| compound | symmetry | functional | remark | calculated band-gap energy [eV] |
|---|---|---|---|---|
| NaPdO6I | P312 | PBEsol+DMFT | - | 2.61 |
| intermetallic Fe3RuGa2 | P1 | DFT-PBEsol | doubtful: it relaxed to a cell whose proportions differ from the given one's by over 8% | 0.00 |